Computed values

Al₂O₉Sr₃Ta (#164), point defect Hf_Sr (site 2 of 2), sublattice concentration 1/9
functional: HSE06 hybrid DFT
DOS near EF (about ±0.4 eV): 0.257 states/eV per atom

Ta2CrRu (Fm-3m), neutral Ru-on-Ta antisite, 32-atom cell
functional: DFT-LDA
DOS near EF (about ±0.4 eV): 0.607 states/eV per atom